Compound; Symmetry; System; Functional; Remark; Defect formation enthalpy ΔHf [eV]
U4Re7Si6; Im-3m; neutral Si interstitial, 34-atom cell, from the pure elements; BEEF-vdW; doubtful: it includes the strain energy of another functional's geometry; 3.26
Pt3 S2 Se2 Te2; Cm, monoclinic; neutral selenium vacancy (V(Se)) (site 2 of 2), supercell size: 36 atoms, reference: pure elements; rVV10; doubtful: it relaxed to a cell whose proportions differ from the given one's by over 8%; 1.62
Ca2 Cu1 Ir1 N1; P4/mmm, tetragonal; neutral calcium vacancy (V(Ca)), supercell size: 30 atoms, reference: pure elements; PET-OMat-S (machine-learned potential); -; 2.60
Ge2 Hf1 Rh3; P63/mmc, hexagonal; neutral hafnium-on-rhodium antisite (Hf(Rh)) (14-fold site), supercell size: 36 atoms, reference: pure elements; PBEsol; -; 0.65
Bi1 Se1 Sn1; P3m1, trigonal; neutral bismuth vacancy (V(Bi)) (next to 3 Bi and 3 Se), supercell size: 24 atoms, reference: pure elements; r2SCAN+rVV10; -; 1.32
As1 Mn1 Rb1; P4/nmm, tetragonal; neutral rubidium vacancy (V(Rb)), supercell size: 24 atoms, reference: pure elements; SevenNet-l3i5 (machine-learned potential); -; 0.82
C8 Nb3 Ta5; P4/mmm, tetragonal; neutral carbon vacancy (V(C)) (site 4 of 4), supercell size: 32 atoms, reference: pure elements; PET-OMat-S (machine-learned potential); -; 0.40
Au13 Cu3; Amm2, orthorhombic; neutral gold vacancy (V(Au)) (site 5 of 7), Au-rich case, periodic cell with 32 atoms; r²SCAN; -; 0.65